Relaxed structures from a DFT study of F on O's site next to Y on Zr's site in ZrSiO4 (I41/amd)

They can include metastable forms and reference structures, such as a clean host or a free molecule. Learned potentials proposed many of the starting structures, and made any amorphous part.

A periodic cell (FO119Si30YZr29, charge +1, net moment 1 μB), relaxed in HSE06:
180
Lattice="-9.9233 3.3078 -8.9489 3.3078 9.9233 8.9489 9.9233 -3.3078 -8.9489" pbc="T T T"
O 0.002 1.214 -15.978
Si 0.031 0.003 -14.901
O 1.193 3.308 -14.503
O 1.276 0.004 -13.856
Zr 3.352 0.006 -13.432
Si -0.019 3.313 -13.429
O 3.304 2.092 -13.006
F -3.244 2.114 -12.808
O -0.016 4.526 -12.355
O -0.007 2.103 -12.345
Zr 0.1 0.021 -11.969
Si 3.313 3.31 -11.937
Si -3.3 3.46 -11.847
O 2.115 -0.014 -11.506
O 4.542 0.012 -11.515
O 2.086 6.614 -11.506
O -4.531 3.337 -10.85
O 2.099 3.317 -10.862
O 4.527 3.311 -10.866
O -2.078 3.353 -10.835
Si 3.337 0.007 -10.437
Zr -6.64 3.307 -10.434
Zr 0.031 3.333 -10.434
Si 3.304 6.616 -10.435
O 6.613 -1.203 -10.033
O 0.048 1.248 -10.024
O 6.623 1.233 -10.046
O 0.003 5.408 -10.029
O 3.307 1.222 -9.37
O -3.318 5.402 -9.364
O 3.311 5.399 -9.364
O 3.3 7.829 -9.358
O -3.317 1.228 -9.326
Si 6.617 0.021 -8.983
Zr 3.317 3.316 -8.951
Si -0.036 0.063 -8.937
Zr -3.306 3.318 -8.899
Si -0.002 6.617 -8.946
Zr 3.296 9.914 -8.939
O -7.833 3.31 -8.523
O -5.399 3.311 -8.532
O -1.206 3.296 -8.525
O 1.227 3.316 -8.53
O 5.401 3.329 -8.541
O 1.201 -0.033 -7.903
O 5.401 0.044 -7.905
O 7.828 0.039 -7.902
O -1.225 6.587 -7.885
O 1.217 6.588 -7.88
O 5.397 6.624 -7.873
Zr 3.297 -0.003 -7.471
Si -6.611 3.315 -7.457
Si 0.012 3.297 -7.456
Si 6.612 3.343 -7.469
Zr -3.308 6.628 -7.455
Zr 3.302 6.612 -7.452
O -3.307 2.097 -7.021
O 3.32 2.081 -7.039
O -3.299 4.525 -7.034
O 3.317 4.516 -7.039
O 3.301 8.71 -7.023
O -0.009 8.668 -6.487
O 6.61 -2.037 -6.418
O 0.024 2.071 -6.394
O 6.609 2.118 -6.405
O -6.597 4.531 -6.386
O 0.006 4.504 -6.381
O 6.613 4.542 -6.38
Zr 6.616 0.06 -6.083
Si -3.289 3.313 -5.956
Si 3.315 3.3 -5.969
Zr -6.617 6.621 -5.967
Zr 0 6.585 -5.977
Zr 6.605 6.634 -5.965
O 2.112 -0.004 -5.563
O -2.097 6.619 -5.561
O 4.564 -0.041 -5.535
O 8.666 -0.028 -5.534
O -4.527 6.627 -5.549
O 2.096 6.602 -5.548
O 4.524 6.62 -5.543
O -4.503 3.319 -4.887
O -2.076 3.298 -4.889
O 2.105 3.292 -4.893
O 4.532 3.302 -4.896
O 8.689 3.299 -4.888
O -2.197 9.94 -4.873
O 2.18 9.948 -4.822
Si 3.323 -0.009 -4.482
Zr 0.014 3.272 -4.476
Zr 6.611 3.344 -4.475
Si -3.306 6.623 -4.481
Si 3.307 6.615 -4.471
Y -0.03 9.795 -4.528
O 0.007 1.19 -4.059
O 6.611 1.196 -4.097
O 0.006 7.696 -4.081
O -6.624 7.829 -4.064
O 6.619 7.84 -4.057
O -0.002 5.307 -4.037
O 6.602 5.409 -4.049
O -3.312 1.216 -3.395
O 3.32 1.209 -3.411
O -3.299 5.406 -3.413
O 3.305 5.393 -3.4
O 9.912 5.396 -3.393
O -3.304 7.836 -3.401
O 3.321 7.825 -3.388
Zr -3.286 3.314 -2.989
Zr 3.306 3.291 -2.991
Zr 9.918 3.312 -2.975
Si -0.003 6.526 -2.979
Si 6.606 6.629 -2.98
Zr -3.328 9.929 -2.989
O -1.208 3.273 -2.556
O 1.227 3.271 -2.557
O 5.4 3.297 -2.568
O 7.82 3.297 -2.564
O -5.405 9.924 -2.56
O -1.178 9.949 -2.513
O 1.338 9.787 -2.309
O 1.209 -0.009 -1.903
O -1.213 6.581 -1.902
O 1.21 6.575 -1.903
O 5.387 6.636 -1.908
O 7.82 6.619 -1.909
Si 0.009 3.282 -1.49
Si 6.609 3.313 -1.485
Zr -3.306 6.629 -1.504
Zr 3.29 6.569 -1.5
Zr 9.917 6.621 -1.489
Si -0.049 9.905 -1.389
O 3.309 2.085 -1.075
O 3.31 4.512 -1.075
O 9.914 4.529 -1.064
O -3.299 8.72 -1.076
O 3.177 8.756 -1.093
O -3.309 11.147 -1.071
O 0.003 2.077 -0.405
O 0.01 4.5 -0.417
O 6.607 4.531 -0.42
O -0.041 8.686 -0.353
O 6.63 8.717 -0.418
Si 3.31 3.296 0.001
Zr -0.012 6.582 0.011
Zr 6.61 6.622 -0.003
Si -3.311 9.932 0.003
O -2.095 6.631 0.416
O 2.074 6.608 0.41
O 11.132 6.649 0.404
O 4.491 6.659 0.395
O 8.695 6.653 0.404
O 2.092 3.299 1.072
O 4.522 3.308 1.074
O -2.098 9.933 1.082
O 2.069 9.965 1.083
Zr 0.012 3.291 1.486
Si 3.285 6.623 1.486
Si 9.914 6.644 1.477
Zr -0.017 9.916 1.543
O -0.022 5.384 1.916
O 6.578 5.413 1.898
O -0.004 7.819 1.93
O 6.579 7.838 1.899
O 3.291 5.401 2.549
O 3.269 7.837 2.558
O -3.287 12.024 2.565
Si -0.016 6.601 2.991
Si 6.549 6.625 2.979
Zr 3.306 9.91 2.996
O -1.22 9.923 3.414
O 1.211 9.918 3.417
O 5.329 6.623 4.044
O 1.195 6.599 4.067
Zr 3.279 6.61 4.477
Si -0.005 9.922 4.49
O 3.305 8.697 4.894
O 6.615 8.711 5.553
Si 3.302 9.907 5.972
O 2.087 9.913 7.04

A periodic cell (FO119Si30YZr29), relaxed in HSE06:
180
Lattice="-9.9233 3.3078 -8.9489 3.3078 9.9233 8.9489 9.9233 -3.3078 -8.9489" pbc="T T T"
O 0.016 1.216 -15.99
Si 0.045 0.002 -14.91
O 1.191 3.305 -14.504
O 1.276 0 -13.858
Zr 3.319 0.006 -13.416
Si -0.019 3.304 -13.425
O 3.307 2.097 -13.007
F -3.307 2.157 -12.845
O -0.015 4.525 -12.359
O -0.003 2.101 -12.338
Si 3.31 3.31 -11.933
Si -3.309 3.475 -11.851
O 2.095 0.003 -11.514
O 4.528 0.008 -11.508
O 2.084 6.612 -11.506
O 2.097 3.315 -10.858
O 4.524 3.306 -10.862
O -4.535 3.35 -10.848
O -2.082 3.354 -10.847
Si 3.306 0.006 -10.442
Zr -6.642 3.309 -10.432
Zr 0.025 3.305 -10.435
Si 3.306 6.614 -10.438
O 6.612 -1.205 -10.034
O 0.021 1.223 -10.009
O 6.618 1.232 -10.047
O 0.002 5.398 -10.031
O 3.299 1.22 -9.366
O -3.315 5.4 -9.366
O 3.312 5.398 -9.366
O 3.301 7.829 -9.364
O -3.308 1.23 -9.339
Si 6.614 0.019 -8.984
Si 0 -0.001 -8.948
Zr -3.307 3.306 -8.904
Zr 3.315 3.311 -8.948
Si -0.001 6.608 -8.95
Zr 3.297 9.918 -8.94
O -7.832 3.318 -8.526
O -5.4 3.31 -8.53
O -1.21 3.3 -8.528
O 1.223 3.307 -8.529
O 5.4 3.321 -8.539
O 1.215 -0.005 -7.869
O 5.4 0.043 -7.904
O 7.828 0.039 -7.904
O -1.223 6.585 -7.887
O 1.22 6.589 -7.885
O 5.398 6.622 -7.868
Zr 3.292 -0.004 -7.465
Si -6.613 3.316 -7.455
Si 0.007 3.297 -7.457
Si 6.616 3.342 -7.473
Zr -3.307 6.625 -7.455
Zr 3.306 6.615 -7.455
O -3.307 2.094 -7.026
O 3.323 2.084 -7.035
O -3.308 4.521 -7.034
O 3.316 4.517 -7.04
O 3.321 8.711 -7.041
O -0.004 8.669 -6.476
O 6.612 -2.03 -6.416
O 0.009 2.077 -6.39
O 6.615 2.118 -6.408
O -6.601 4.533 -6.387
O 0.004 4.508 -6.384
O 6.614 4.541 -6.384
Zr 6.614 0.054 -6.08
Si -3.302 3.309 -5.956
Si 3.315 3.303 -5.966
Zr -6.619 6.618 -5.964
Zr 0.001 6.6 -5.977
Zr 6.614 6.637 -5.969
O 2.112 -0.001 -5.551
O -2.099 6.609 -5.561
O 2.099 6.6 -5.556
O 4.562 -0.028 -5.532
O 8.665 -0.031 -5.532
O -4.528 6.626 -5.549
O 4.527 6.62 -5.543
O -4.515 3.313 -4.886
O -2.086 3.298 -4.89
O 2.102 3.295 -4.893
O 4.533 3.309 -4.896
O 8.693 3.305 -4.895
O -2.187 9.944 -4.868
O 2.181 9.936 -4.865
Si 3.324 -0.001 -4.475
Zr 0.007 3.276 -4.479
Zr 6.613 3.349 -4.479
Si -3.308 6.619 -4.481
Si 3.307 6.612 -4.474
Y -0.003 9.816 -4.467
O 0.003 1.195 -4.059
O 6.613 1.221 -4.092
O 6.613 5.409 -4.052
O 0 7.693 -4.084
O -6.627 7.829 -4.058
O 6.622 7.836 -4.055
O 0.003 5.307 -4.036
O -3.31 1.212 -3.401
O 3.322 1.219 -3.407
O -3.304 5.401 -3.413
O 3.309 5.394 -3.403
O 9.916 5.396 -3.399
O -3.309 7.829 -3.4
O 3.307 7.822 -3.395
Zr -3.301 3.31 -2.991
Zr 3.304 3.307 -2.982
Zr 9.921 3.306 -2.98
Si 0.002 6.529 -2.979
Si 6.614 6.626 -2.979
Zr -3.308 9.929 -2.984
Zr 3.302 9.92 -2.983
O -1.216 3.28 -2.558
O 1.222 3.275 -2.558
O 5.403 3.303 -2.566
O 7.824 3.3 -2.566
O -5.407 9.924 -2.564
O -1.255 9.935 -2.477
O 1.25 9.934 -2.477
O 1.207 -0.001 -1.905
O -1.212 6.581 -1.905
O 1.215 6.581 -1.903
O 5.4 6.619 -1.906
O 7.829 6.619 -1.909
Si 0.002 3.293 -1.492
Si 6.614 3.313 -1.485
Zr -3.305 6.631 -1.505
Zr 3.306 6.617 -1.489
Zr 9.919 6.617 -1.487
Si -0.002 9.929 -1.462
O 3.309 2.092 -1.071
O 3.31 4.521 -1.075
O 9.916 4.523 -1.067
O -3.328 8.711 -1.067
O 3.323 8.702 -1.063
O -3.332 11.153 -1.061
O -0.002 2.086 -0.409
O 0.009 4.511 -0.419
O 6.618 4.528 -0.417
O 0 8.707 -0.39
O 6.616 8.716 -0.416
Si 3.31 3.308 0
Zr 0 6.613 -0.001
Zr 6.613 6.621 0.003
Si -3.314 9.931 0.001
O -2.092 6.637 0.411
O 2.085 6.613 0.416
O 4.516 6.61 0.421
O 8.702 6.65 0.41
O 11.134 6.647 0.41
O 2.093 3.305 1.072
O 4.523 3.311 1.074
O -2.096 9.929 1.073
O 2.094 9.923 1.077
Zr 0.012 3.298 1.482
Si 3.298 6.612 1.491
Si 9.918 6.642 1.492
Zr -0.001 9.915 1.499
O -0.017 5.389 1.912
O 6.599 5.408 1.905
O -0.004 7.823 1.916
O 6.589 7.836 1.903
O 3.282 5.394 2.56
O 3.289 7.829 2.561
O -3.293 12.023 2.563
Si -0.012 6.607 2.984
Si 6.564 6.622 2.985
Zr 3.308 9.911 2.985
O -1.216 9.92 3.402
O 1.215 9.918 3.405
O 5.333 6.616 4.038
O 1.198 6.608 4.061
Zr 3.289 6.611 4.478
Si -0.002 9.919 4.477
O 3.304 8.699 4.894
O 6.615 8.72 5.56
Si 3.301 9.91 5.969
O 2.086 9.915 7.039

A periodic cell (FO119Si30YZr29, charge +1, net moment 1 μB), relaxed in DD-r2SCAN (25.7% exact exchange):
180
Lattice="-9.8774 3.2925 -8.9279 3.2925 9.8774 8.9279 9.8774 -3.2925 -8.9279" pbc="T T T"
O 0.001 1.206 -15.929
Si 0.028 0 -14.856
O 1.187 3.283 -14.459
O 1.278 -0.002 -13.825
Zr 3.347 0.008 -13.405
Si -0.021 3.286 -13.392
O 3.296 2.083 -12.972
F -3.231 2.101 -12.768
O -0.013 2.081 -12.312
O -0.019 4.499 -12.33
Zr 0.138 -0.002 -11.922
Si 3.296 3.294 -11.908
Si -3.288 3.448 -11.822
O 2.134 0.001 -11.487
O 4.539 0.011 -11.482
O 2.061 6.584 -11.473
O -4.515 3.328 -10.834
O -2.072 3.334 -10.816
O 2.086 3.293 -10.842
O 4.505 3.296 -10.844
Si 3.34 0.009 -10.413
Zr -6.615 3.296 -10.411
Zr 0.03 3.303 -10.407
Si 3.273 6.585 -10.409
O 6.59 -1.2 -10.004
O 0.027 1.212 -10.004
O 6.597 1.229 -10.017
O -0.003 5.374 -9.999
O 3.3 1.218 -9.353
O -3.335 1.242 -9.322
O -3.304 5.381 -9.35
O 3.288 5.372 -9.348
O 3.279 7.793 -9.34
Si 6.59 0.02 -8.962
Si -0.012 0.005 -8.933
Zr -3.293 3.322 -8.878
Zr 3.302 3.3 -8.929
Si -0.006 6.582 -8.927
Zr 3.28 9.867 -8.914
O -7.8 3.298 -8.495
O -5.373 3.3 -8.508
O -1.204 3.276 -8.503
O 1.219 3.287 -8.508
O 5.376 3.312 -8.517
O 1.202 -0.014 -7.871
O 5.377 0.043 -7.892
O 7.797 0.038 -7.887
O -1.222 6.554 -7.87
O 1.21 6.558 -7.868
O 5.371 6.594 -7.852
Zr 3.279 -0.001 -7.451
Si 6.585 3.33 -7.455
Si -6.58 3.301 -7.441
Si 0.01 3.277 -7.44
Zr -3.294 6.605 -7.436
Zr 3.285 6.583 -7.434
O -3.281 2.086 -7.005
O 3.309 2.073 -7.016
O -3.28 4.507 -7.013
O 3.301 4.498 -7.019
O 3.285 8.667 -6.997
O -0.01 8.629 -6.474
O 6.581 -2.027 -6.409
O 0.014 2.061 -6.382
O 6.582 2.111 -6.398
O -6.564 4.51 -6.375
O 0.007 4.485 -6.377
O 6.584 4.524 -6.374
Zr 6.585 0.062 -6.069
Si 3.301 3.288 -5.955
Zr -6.587 6.59 -5.952
Zr 0.001 6.558 -5.963
Zr 6.578 6.604 -5.953
Si -3.267 3.298 -5.944
O 2.104 0.002 -5.541
O 4.547 -0.043 -5.511
O 8.623 -0.035 -5.511
O -4.505 6.597 -5.532
O -2.083 6.594 -5.538
O 2.084 6.567 -5.534
O 4.505 6.591 -5.522
O -4.476 3.301 -4.885
O -2.059 3.286 -4.884
O 2.094 3.282 -4.887
O 4.513 3.293 -4.89
O 8.645 3.287 -4.89
O -2.2 9.902 -4.871
O 2.174 9.897 -4.8
Si 3.308 -0.003 -4.468
Zr 0.018 3.258 -4.468
Zr 6.579 3.33 -4.469
Si -3.291 6.593 -4.469
Si 3.289 6.582 -4.463
Y -0.045 9.766 -4.524
O 6.582 1.192 -4.087
O 0.007 1.188 -4.045
O 0 5.291 -4.03
O 6.579 5.385 -4.039
O 0.021 7.68 -4.048
O -6.599 7.794 -4.047
O 6.594 7.806 -4.045
O -3.29 1.211 -3.397
O 3.307 1.212 -3.407
O -3.283 5.379 -3.411
O 3.293 5.372 -3.396
O 9.867 5.369 -3.395
O -3.296 7.8 -3.398
O 3.289 7.796 -3.394
Zr -3.262 3.299 -2.983
Zr 3.292 3.288 -2.977
Zr 9.866 3.292 -2.972
Si 0.002 6.499 -2.971
Si 6.583 6.599 -2.976
Zr -3.345 9.886 -2.991
O 5.375 3.285 -2.558
O 7.784 3.279 -2.557
O -5.399 9.88 -2.551
O -1.199 3.26 -2.546
O 1.224 3.258 -2.546
O -1.254 9.916 -2.513
O 1.241 9.844 -2.349
O 1.202 -0.006 -1.903
O -1.208 6.546 -1.905
O 1.209 6.548 -1.901
O 5.37 6.602 -1.913
O 7.792 6.59 -1.913
Si 0.012 3.265 -1.485
Si 6.579 3.304 -1.484
Zr -3.292 6.599 -1.502
Zr 3.289 6.57 -1.487
Zr 9.873 6.589 -1.486
Si -0.158 9.888 -1.385
O 3.294 2.079 -1.065
O 3.294 4.498 -1.065
O 9.863 4.505 -1.058
O -3.303 8.678 -1.067
O 3.269 8.679 -1.089
O -3.313 11.101 -1.058
O 0.004 2.066 -0.407
O 0.013 4.48 -0.421
O 6.583 4.513 -0.425
O -0.028 8.648 -0.41
O 6.603 8.677 -0.425
Si 3.294 3.288 0.002
Zr -0.006 6.543 0.002
Zr 6.578 6.594 -0.004
Si -3.304 9.887 0.002
O -2.081 6.606 0.416
O 2.067 6.587 0.416
O 4.485 6.595 0.415
O 8.654 6.622 0.408
O 11.082 6.615 0.409
O 2.082 3.284 1.068
O 4.503 3.295 1.067
O -2.078 9.88 1.058
O 2.065 9.885 1.054
Zr 0.013 3.271 1.487
Si 3.275 6.586 1.484
Si 9.868 6.612 1.473
Zr -0.001 9.872 1.539
O -0.022 5.358 1.913
O 6.551 5.387 1.9
O -0.007 7.786 1.914
O 6.542 7.805 1.897
O 3.262 5.372 2.544
O 3.26 7.798 2.546
O -3.265 11.966 2.549
Si -0.02 6.574 2.975
Si 6.51 6.597 2.968
Zr 3.299 9.864 2.979
O -1.209 9.877 3.402
O 1.209 9.871 3.405
O 1.184 6.575 4.046
O 5.291 6.589 4.023
Zr 3.252 6.581 4.464
Si -0.001 9.875 4.475
O 3.288 8.657 4.885
O 6.573 8.676 5.538
Si 3.286 9.862 5.956
O 2.076 9.866 7.017

A periodic cell (FO119Si30YZr29), relaxed in DD-r2SCAN (25.7% exact exchange):
180
Lattice="-9.8774 3.2925 -8.9279 3.2925 9.8774 8.9279 9.8774 -3.2925 -8.9279" pbc="T T T"
O 0.017 1.212 -15.948
Si 0.045 0.003 -14.876
O 1.188 3.291 -14.465
O 1.271 0 -13.831
Zr 3.305 0.007 -13.385
Si -0.018 3.289 -13.394
O 3.292 2.087 -12.971
F -3.292 2.149 -12.822
O 0 2.091 -12.314
O -0.015 4.506 -12.336
Si 3.295 3.295 -11.906
Si -3.293 3.455 -11.827
O 2.084 0.003 -11.483
O 4.508 0.008 -11.476
O 2.073 6.582 -11.474
O -4.515 3.331 -10.831
O -2.072 3.335 -10.83
O 2.087 3.301 -10.837
O 4.504 3.291 -10.842
Si 3.291 0.007 -10.418
Zr -6.611 3.294 -10.408
Zr 0.025 3.29 -10.411
Si 3.29 6.584 -10.414
O 6.581 -1.2 -10.004
O 0.022 1.219 -9.981
O 6.588 1.227 -10.017
O 0.002 5.372 -10.003
O -3.3 5.373 -9.352
O -3.293 1.226 -9.322
O 3.284 1.216 -9.35
O 3.297 5.373 -9.349
O 3.286 7.794 -9.348
Si 6.584 0.019 -8.961
Si 0 0 -8.927
Zr -3.292 3.291 -8.884
Zr 3.3 3.296 -8.928
Si -0.001 6.578 -8.929
Zr 3.282 9.872 -8.92
O -7.796 3.304 -8.501
O -5.374 3.296 -8.506
O -1.205 3.286 -8.504
O 1.219 3.292 -8.504
O 5.375 3.306 -8.514
O 1.21 -0.005 -7.856
O 5.374 0.043 -7.889
O 7.793 0.039 -7.889
O -1.219 6.555 -7.874
O 1.215 6.559 -7.872
O 5.372 6.592 -7.855
Si 6.585 3.327 -7.455
Zr 3.278 -0.003 -7.448
Si -6.582 3.302 -7.439
Si 0.007 3.283 -7.44
Zr -3.291 6.595 -7.438
Zr 3.29 6.585 -7.438
O -3.291 2.083 -7.004
O 3.308 2.074 -7.014
O -3.292 4.502 -7.013
O 3.3 4.498 -7.019
O 3.306 8.67 -7.02
O -0.004 8.629 -6.465
O 6.582 -2.02 -6.405
O 0.009 2.067 -6.381
O 6.585 2.109 -6.397
O -6.57 4.514 -6.377
O 0.004 4.489 -6.374
O 6.583 4.522 -6.375
Zr 6.584 0.054 -6.062
Si 3.299 3.289 -5.953
Zr -6.589 6.588 -5.951
Zr 0.001 6.571 -5.961
Zr 6.584 6.607 -5.955
Si -3.286 3.294 -5.942
O 2.101 0.001 -5.534
O 4.541 -0.029 -5.512
O 8.625 -0.031 -5.512
O -4.508 6.596 -5.531
O -2.088 6.578 -5.542
O 2.088 6.57 -5.538
O 4.507 6.59 -5.525
O -4.495 3.298 -4.88
O -2.075 3.284 -4.884
O 2.091 3.28 -4.887
O 4.512 3.294 -4.89
O 8.652 3.291 -4.889
O -2.176 9.901 -4.862
O 2.17 9.893 -4.859
Si 3.307 -0.001 -4.464
Zr 0.007 3.262 -4.469
Zr 6.582 3.334 -4.469
Si -3.292 6.589 -4.47
Si 3.292 6.582 -4.464
Y -0.003 9.778 -4.457
O 6.583 1.216 -4.079
O 0 7.662 -4.069
O 0.002 1.191 -4.045
O 0.003 5.284 -4.022
O 6.583 5.384 -4.037
O -6.597 7.795 -4.044
O 6.592 7.802 -4.041
O -3.295 1.209 -3.398
O 3.307 1.215 -3.404
O -3.289 5.376 -3.41
O 3.294 5.368 -3.401
O 9.87 5.371 -3.397
O -3.293 7.794 -3.397
O 3.292 7.788 -3.392
Zr -3.286 3.296 -2.984
Zr 3.289 3.293 -2.975
Zr 9.875 3.292 -2.973
Si 0.002 6.502 -2.972
Si 6.584 6.596 -2.972
Zr -3.294 9.883 -2.978
Zr 3.288 9.875 -2.977
O 5.377 3.288 -2.556
O 7.789 3.285 -2.555
O -5.382 9.878 -2.554
O -1.211 3.266 -2.548
O 1.217 3.26 -2.548
O -1.249 9.895 -2.469
O 1.245 9.894 -2.468
O 1.202 0 -1.906
O -1.208 6.551 -1.905
O 1.21 6.551 -1.904
O 5.374 6.589 -1.908
O 7.794 6.589 -1.91
Si 0.002 3.278 -1.488
Si 6.583 3.298 -1.483
Zr -3.29 6.601 -1.501
Zr 3.29 6.587 -1.486
Zr 9.873 6.588 -1.483
Si -0.002 9.885 -1.459
O 3.294 2.081 -1.064
O 3.295 4.501 -1.068
O 9.87 4.504 -1.059
O -3.312 8.671 -1.06
O 3.307 8.662 -1.056
O -3.317 11.103 -1.054
O -0.002 2.076 -0.414
O 0.008 4.492 -0.424
O 6.588 4.508 -0.421
O 0 8.667 -0.397
O 6.586 8.675 -0.421
Si 3.295 3.293 -0.001
Zr 0 6.583 -0.002
Zr 6.582 6.591 0.003
Si -3.299 9.885 0
O -2.081 6.606 0.415
O 2.074 6.582 0.42
O 4.496 6.58 0.425
O 8.661 6.62 0.414
O 11.084 6.617 0.414
O 2.082 3.29 1.064
O 4.503 3.297 1.066
O -2.085 9.884 1.065
O 2.083 9.878 1.069
Zr 0.011 3.283 1.478
Si 3.282 6.582 1.487
Si 9.872 6.612 1.488
Zr -0.001 9.87 1.495
O -0.018 5.364 1.913
O 6.568 5.382 1.906
O -0.004 7.788 1.916
O 6.558 7.801 1.903
O 3.267 5.369 2.548
O 3.273 7.795 2.549
O -3.276 11.967 2.551
Si -0.012 6.577 2.976
Si 6.534 6.592 2.977
Zr 3.293 9.865 2.977
O -1.212 9.875 3.399
O 1.21 9.872 3.402
O 1.193 6.578 4.046
O 5.308 6.585 4.022
Zr 3.273 6.581 4.467
Si -0.002 9.874 4.467
O 3.288 8.658 4.887
O 6.581 8.679 5.542
Si 3.285 9.865 5.954
O 2.075 9.87 7.017

A periodic cell (FO119Si30YZr29), relaxed in r2SCAN:
180
Lattice="-9.9343 3.3114 -8.9818 3.3114 9.9343 8.9818 9.9343 -3.3114 -8.9818" pbc="T T T"
O 0.017 1.219 -16.045
Si 0.044 0.003 -14.966
O 1.195 3.31 -14.553
O 1.278 0 -13.914
Zr 3.323 0.007 -13.466
Si -0.018 3.308 -13.475
O 3.31 2.098 -13.05
F -3.31 2.159 -12.9
O 0 2.102 -12.388
O -0.015 4.532 -12.409
Si 3.314 3.314 -11.978
Si -3.312 3.477 -11.897
O 2.095 0.003 -11.553
O 4.535 0.008 -11.546
O 2.085 6.62 -11.544
O -4.542 3.35 -10.895
O 2.098 3.32 -10.902
O 4.531 3.31 -10.907
O -2.083 3.353 -10.894
Si 3.31 0.007 -10.481
Zr -6.65 3.313 -10.471
Zr 0.026 3.31 -10.474
Si 3.31 6.622 -10.477
O 6.619 -1.208 -10.065
O 6.626 1.235 -10.078
O 0.002 5.402 -10.064
O 0.021 1.227 -10.042
O -3.312 1.234 -9.378
O 3.303 1.224 -9.406
O -3.319 5.403 -9.407
O 3.316 5.403 -9.405
O 3.305 7.84 -9.404
Si 0 0 -8.981
Si 6.621 0.019 -9.015
Zr 3.319 3.315 -8.982
Si -0.001 6.616 -8.983
Zr 3.301 9.929 -8.974
Zr -3.311 3.31 -8.938
O -7.842 3.322 -8.553
O -5.404 3.314 -8.558
O -1.213 3.306 -8.555
O 1.227 3.311 -8.556
O 5.405 3.325 -8.566
O 1.218 -0.005 -7.903
O 5.404 0.042 -7.937
O 7.839 0.038 -7.936
O -1.226 6.593 -7.92
O 1.223 6.597 -7.919
O 5.403 6.63 -7.902
Zr 3.297 -0.003 -7.493
Si -6.62 3.321 -7.483
Si 0.007 3.303 -7.485
Si 6.623 3.345 -7.5
Zr -3.31 6.633 -7.483
Zr 3.309 6.623 -7.483
O 3.327 2.085 -7.057
O -3.312 4.528 -7.056
O 3.32 4.524 -7.062
O 3.324 8.719 -7.062
O -3.311 2.094 -7.048
O -0.004 8.679 -6.501
O 6.62 -2.032 -6.442
O 0.009 2.078 -6.419
O 6.623 2.118 -6.436
O -6.608 4.541 -6.415
O 0.004 4.516 -6.412
O 6.621 4.549 -6.413
Zr 6.622 0.052 -6.097
Si -3.306 3.313 -5.979
Si 3.318 3.308 -5.989
Zr -6.627 6.626 -5.987
Zr 0.001 6.609 -5.997
Zr 6.622 6.645 -5.991
O 2.112 0.001 -5.568
O -4.535 6.634 -5.565
O -2.099 6.616 -5.576
O 2.099 6.608 -5.572
O 4.534 6.628 -5.559
O 4.568 -0.029 -5.546
O 8.674 -0.032 -5.546
O -4.522 3.317 -4.909
O -2.086 3.303 -4.913
O 2.102 3.3 -4.916
O 4.539 3.313 -4.919
O 8.701 3.31 -4.918
O -2.185 9.958 -4.892
O 2.18 9.95 -4.889
Si 3.326 0 -4.491
Zr 0.007 3.281 -4.496
Zr 6.62 3.353 -4.496
Si -3.311 6.627 -4.497
Si 3.311 6.62 -4.491
Y -0.003 9.833 -4.483
O 0.002 1.199 -4.07
O 6.621 1.224 -4.104
O 6.621 5.414 -4.062
O 0 7.709 -4.093
O -6.635 7.841 -4.069
O 6.63 7.847 -4.066
O 0.003 5.315 -4.047
O -3.314 1.216 -3.418
O 3.325 1.222 -3.424
O -3.307 5.406 -3.43
O 3.313 5.398 -3.421
O 9.927 5.4 -3.417
O -3.312 7.84 -3.417
O 3.311 7.834 -3.413
Zr -3.305 3.314 -3.002
Zr 3.308 3.312 -2.993
Zr 9.932 3.311 -2.991
Si 0.002 6.54 -2.99
Si 6.622 6.634 -2.99
Zr -3.312 9.94 -2.997
Zr 3.306 9.932 -2.995
O -1.219 3.285 -2.564
O 1.225 3.279 -2.564
O 5.407 3.307 -2.572
O 7.835 3.305 -2.571
O -5.411 9.935 -2.57
O 1.252 9.95 -2.486
O -1.256 9.95 -2.486
O 1.21 0.001 -1.917
O -1.215 6.59 -1.916
O 1.218 6.589 -1.915
O 5.404 6.627 -1.919
O 7.84 6.627 -1.921
Si 0.002 3.297 -1.497
Si 6.621 3.317 -1.491
Zr -3.308 6.639 -1.51
Zr 3.31 6.625 -1.495
Zr 9.93 6.625 -1.492
Si -0.002 9.942 -1.469
O 3.313 2.092 -1.071
O 3.314 4.528 -1.075
O 9.927 4.531 -1.066
O -3.331 8.72 -1.067
O 3.326 8.711 -1.063
O -3.335 11.168 -1.061
O -0.002 2.087 -0.416
O 0.008 4.519 -0.426
O 6.626 4.535 -0.423
O 0 8.716 -0.399
O 6.623 8.724 -0.423
Si 3.314 3.312 -0.001
Zr 0 6.621 -0.002
Zr 6.62 6.629 0.003
Si -3.317 9.942 0
O -2.092 6.644 0.417
O 2.086 6.621 0.422
O 4.523 6.618 0.427
O 8.71 6.657 0.417
O 11.149 6.655 0.417
O 2.093 3.31 1.071
O 4.53 3.316 1.073
O -2.096 9.94 1.072
O 2.094 9.935 1.076
Zr 0.011 3.302 1.488
Si 3.301 6.62 1.496
Si 9.929 6.649 1.497
Zr -0.001 9.927 1.504
O -0.018 5.394 1.924
O 6.607 5.412 1.917
O -0.004 7.834 1.927
O 6.596 7.847 1.914
O 3.286 5.399 2.565
O 3.292 7.841 2.565
O -3.295 12.035 2.567
Si -0.012 6.615 2.994
Si 6.572 6.63 2.995
Zr 3.312 9.923 2.995
O -1.219 9.931 3.419
O 1.218 9.929 3.421
O 5.338 6.623 4.047
O 1.202 6.616 4.071
Zr 3.293 6.619 4.494
Si -0.002 9.931 4.494
O 3.307 8.707 4.916
O 6.619 8.728 5.576
Si 3.304 9.922 5.99
O 2.086 9.927 7.06
